Simulation summary

Compound; Symmetry; System; Method; Remark; Result
Ni₂Cu₃Al₂In₃; Cm; -; HISS; -; DOS within ~0.4 eV of E_F 0.227 states/eV per atom
ScPd₄As₂; P4₂/mnm; substitutional phosphorus on the arsenic site, substitution level 1/8; GGA-PBEsol; -; DOS within ~0.4 eV of E_F 0.569 states/eV per atom
Nb₃MnSe₆; P6₃22; -; HSE; -; "DOS within ~0.4 eV of E_F 0.305 states/eV per atom; spin polarization near the Fermi level 41.33 %; largest on-site spin moment 4.497 μB"
Zr2AuAl2; P4/mbm; Pt substituting for Au, 1 in 8; r²SCAN; -; DOS within ~0.4 eV of E_F 0.379 states/eV per atom
Ti₃Fe₈Al; R3m; neutral missing iron atom (site 2 of 4), 36-site supercell; MS0; doubtful: the average over energy may be far from the value at the Fermi level itself, and can even change the other way; DOS within ~0.4 eV of E_F 0.679 states/eV per atom
Ti₂NbSi₂; P4/mbm; neutral missing niobium atom, 30-site supercell; LDA; -; DOS within ~0.4 eV of E_F 0.623 states/eV per atom
B20 NiSi; P213; Zn substituting for Si, 1 in 16; r²SCAN; doubtful: the average over energy may be far from the value at the Fermi level itself, and can even change the other way; DOS within ~0.4 eV of E_F 0.293 states/eV per atom
NaBa₃Ta₂O₉; P-3m1; neutral missing tantalum atom, 45-site supercell; vdW-DF-cx; -; DOS within ~0.4 eV of E_F 0.666 states/eV per atom
La₄AuAg₂In; R-3m; -; r²SCAN; -; DOS within ~0.4 eV of E_F 0.868 states/eV per atom
TaRh; Pmma; substitutional tungsten on the tantalum site (site 1 of 2), substitution level 1/12; GGA-PBEsol; -; DOS within ~0.4 eV of E_F 0.782 states/eV per atom
Co2Cu2Al3; I4mm; neutral Cu-on-Al antisite (next to 5 Al, 5 Co and 4 Cu), 35-atom cell; MGGAC; -; "DOS within ~0.4 eV of E_F 0.431 states/eV per atom; spin polarization near the Fermi level -29.31 %; total spin moment per cell 9.419 μB; largest on-site spin moment 1.267 μB"
Ti3Nb3Si4; Amm2; neutral Ti vacancy (6-fold site), 30-atom cell; mBEEF; -; DOS within ~0.4 eV of E_F 0.523 states/eV per atom